First-principles data

According to r2SCAN meta-GGA, MgPd₄Ga₂Al [R3̄m, rhombohedral] has an average net Bader charge per Mg atom of 1.62 e, an average net Bader charge per Pd atom of -1.07 e, an average net Bader charge per Ga atom of 0.40 e and an average net Bader charge per Al atom of 1.88 e. At the r2SCAN meta-GGA level, NASICON-type AgSn₂(PO₄)₃ shows an average net Bader charge per Ag atom of 0.78 e, an average net Bader charge per Sn atom of 2.80 e, an average net Bader charge per P atom of 3.92 e and an average net Bader charge per O atom of -1.51 e. At the r2SCAN meta-GGA level, BiCuMg₃₀O₃₂ [P4/mmm, tetragonal] shows an average net Bader charge per Bi atom of 1.83 e, an average net Bader charge per Cu atom of 0.63 e, an average net Bader charge per Mg atom of 1.74 e and an average net Bader charge per O atom of -1.71 e. At the r2SCAN meta-GGA level, Ca₂CoB₁₀ [Pbam, orthorhombic] shows an average net Bader charge per Ca atom of 1.51 e, an average net Bader charge per Co atom of 0.16 e and an average net Bader charge per B atom of -0.32 e. At the r2SCAN meta-GGA level, Sc₂Mg₃Zr₃ [Amm2, orthorhombic] shows an average net Bader charge per Sc atom of 1.02 e, an average net Bader charge per Mg atom of 0.98 e and an average net Bader charge per Zr atom of -1.66 e. According to r²SCAN+rVV10, KTl₅Br₆ [C2/m, monoclinic] has an average net Bader charge per K atom of 0.84 e, an average net Bader charge per Tl atom of 0.67 e and an average net Bader charge per Br atom of -0.70 e. At the r2SCAN meta-GGA level, Ta₅Ru₆Cu [Immm, orthorhombic] shows an average net Bader charge per Ta atom of 1.28 e, an average net Bader charge per Ru atom of -1.07 e and an average net Bader charge per Cu atom of -0.03 e. According to r2SCAN meta-GGA, Fe₄Ni₃Pt₄ [Immm, orthorhombic] has an average net Bader charge per Fe atom of 0.63 e, an average net Bader charge per Ni atom of 0.16 e and an average net Bader charge per Pt atom of -0.75 e.